{"compound": "C", "system": "two-dimensional crystal, in-plane uniaxial ε = +4.8%, ⊥ shortest lattice translation, other dimensions kept constant", "method": "PET-OMAD-S (machine-learned potential)", "strain energy [meV atom⁻¹]": 60.67, "2D uniaxial stress σ (positive in tension) [N/m]": 14.83}
{"compound": "In3GaPAs3", "space_group": "No. 6", "system": "(100) in-plane biaxial strain of +1.2%", "method": "DFT (PBEsol)", "strain energy [meV atom⁻¹]": 1.849, "mean in-plane normal stress in the tension-positive convention [GPa]": 0.940}
{"compound": "Al2O3", "space_group": "No. 160", "system": "+1.5% uniaxial deformation along [11-20], cell otherwise fixed", "method": "PET-MAD-S 1.6 (machine-learned potential)", "strain energy [meV atom⁻¹]": 2.374, "uniaxial stress (+ tensile, − compressive) [GPa]": 5.575}
{"compound": "SiO2", "space_group": "Ima2", "system": "-1.2% biaxial strain in the (001) plane", "method": "PET-MAD-S 1.6+D3(BJ) (machine-learned potential)", "strain energy [meV atom⁻¹]": 1.920, "mean in-plane normal stress in the tension-positive convention [GPa]": -1.454}